PBEsol run on AgSr2Br5 (space group C2/c) finished: ε(0) = 10.7